With PBEsol, we obtain for the band of the bend of OH bonded to Si (mixed with the Si-O stretch of OH bonded to Si; motion of the slab's own bonds; the lower in wavenumber of 2 such; one mode per cell) at the reacting site after the step O-SiMe3* + Sn(NMe2)4 → O-Sn(NMe2)3* + SiMe3(NMe2) (earlier: SiMe3(NMe2) binds at O-H and loses NMe2 as HNMe2) on α-cristobalite SiO₂(101) with a single-silanol density of 4.9 nm⁻² (in-plane cell area of 1.6 nm²) (remark: not checked against measurements; the product may have lower forms; rough, from few k-points) an infrared band strength per cell, summed over the two in-plane axes of 140 km/mol.